Simulation summary

Within r²SCAN+rVV10 on rev-vdW-DF2 geometries, an ordered monolayer of the sulfonic acid C18H38O3S (R-SO3H → RSO3* + ½ H2, R = octadecyl) on bare Mo(110) (3.58 molecules per nm², 1 per cell) (remark: not checked against measurements) is found to have an energy change per molecule on reaction of the gas with the uncoated surface (negative if energy is released) of -4.14 eV and a Φ_bare of 4.76 eV.
An ordered monolayer of the amine C18H39N (R-NH2 → RNH2*, R = octadecyl) on pristine (111) facet of Cu (5.21 molecules per nm², 2 per cell) was studied in rev-vdW-DF2 (remark: not checked against measurements), where its energy change per molecule on reaction of the gas with the uncoated surface (negative if energy is released) equals -1.96 eV, its reaction energy per unit area relative to the uncoated surface and gas-phase molecules (negative = favorable) equals -10.2 eV/nm² and its Φ_bare equals 5.07 eV.
Within r²SCAN+rVV10 on rev-vdW-DF2 geometries, an ordered monolayer of the sulfonic acid C12H26O3S (R-SO3H → RSO3* + H*, R = dodecyl, H* on a surface anion) on α-Al2O3 (surface orientation (0001), no adsorbates) (5.11 molecules per nm², 1 per cell) (remark: not checked against measurements) is found to have an energy change per molecule on reaction of the gas with the uncoated surface (negative if energy is released) of -3.52 eV.
Within BEEF-vdW on rev-vdW-DF2 geometries, an ordered monolayer of the thiol C10H5F17S (R-SH → RS* + H*, R = 1H,1H,2H,2H-perfluorodecyl, H* on a surface anion) on clean (001) surface of monoclinic HfO2 (3.79 molecules per nm², 1 per cell) (remark: not checked against measurements) is found to have an energy change per molecule on reaction of the gas with the uncoated surface (negative if energy is released) of -1.81 eV.
An ordered monolayer of the carboxylic acid C12H24O2 (R-COOH → RCOO* + H*, R = undecyl, H* on a surface anion) on bare anatase TiO2(101) (3.45 molecules per nm², 2 per cell) was studied in optB88-vdW on rev-vdW-DF2 geometries (remark: not checked against measurements), where its energy change per molecule on reaction of the gas with the uncoated surface (negative if energy is released) equals -2.56 eV.
Within BEEF-vdW on rev-vdW-DF2 geometries, an ordered monolayer of the carboxylic acid C11H5F17O2 (R-COOH → RCOO* + ½ H2, R = 1H,1H,2H,2H-perfluorodecyl) on pristine (0001) facet of Ru (3.17 molecules per nm², 2 per cell) (remark: not checked against measurements) is found to have an energy change per molecule on reaction of the gas with the uncoated surface (negative if energy is released) of -1.87 eV and a Φ_bare of 5.23 eV.
Within rev-vdW-DF2, an ordered monolayer of the amine C18H39N (R-NH2 → RNH2*, R = octadecyl) on bare Cu2O(111) (3.23 molecules per nm², 1 per cell) (remark: not checked against measurements; a non-stoichiometric surface may be more stable; includes a rearrangement of the surface) is found to have an energy change per molecule on reaction of the gas with the uncoated surface (negative if energy is released) of -3.01 eV and a reaction energy per unit area relative to the uncoated surface and gas-phase molecules (negative = favorable) of -9.7 eV/nm².
Within BEEF-vdW on rev-vdW-DF2 geometries, an ordered monolayer of the amine C4H11N (R-NH2 → RNH2*, R = butyl) on bare W(110) (4.72 molecules per nm², 1 per cell) (remark: not checked against measurements) is found to have an energy change per molecule on reaction of the gas with the uncoated surface (negative if energy is released) of -1.02 eV and a Φ_bare of 5.07 eV.
Within rev-vdW-DF2, an ordered monolayer of the silanetriol C11H26O4Si (O-H* + R-Si(OH)3 → O-Si(OH)2R* + H2O, R = 11-hydroxyundecyl) on α-cristobalite SiO2(101) (4.9 single silanols/nm²) (4.9 molecules per nm², 2 per cell) (remark: not checked against measurements; the silanes aren't cross-linked) is found to have an energy change per molecule on reaction of the gas with the uncoated surface (negative if energy is released) of -1.66 eV and a reaction energy per unit area relative to the uncoated surface and gas-phase molecules (negative = favorable) of -8.1 eV/nm².
Within optB88-vdW on rev-vdW-DF2 geometries, an ordered monolayer of the carboxylic acid C3H6O2 (R-COOH → RCOO* + ½ H2, R = ethyl) on pristine TiN(100) (3.2 molecules per nm², 2 per cell) (remark: not checked against measurements) is found to have an energy change per molecule on reaction of the gas with the uncoated surface (negative if energy is released) of -2.57 eV.
Within r²SCAN+rVV10 on rev-vdW-DF2 geometries, an ordered monolayer of the carboxylic acid C19H38O2 (R-COOH → RCOO* + ½ H2, R = octadecyl) on bare Ag(111) (4.63 molecules per nm², 1 per cell) (remark: not checked against measurements) is found to have an energy change per molecule on reaction of the gas with the uncoated surface (negative if energy is released) of -1.91 eV and a Φ_bare of 4.53 eV.
An ordered monolayer of the phosphonic acid C11H25O3P (R-PO(OH)2 → RPO3H* + ½ H2, R = undecyl) on pristine (0001) facet of Co (4.76 molecules per nm², 1 per cell) was studied in optB88-vdW on rev-vdW-DF2 geometries (remark: not checked against measurements), where its energy change per molecule on reaction of the gas with the uncoated surface (negative if energy is released) equals -3.03 eV.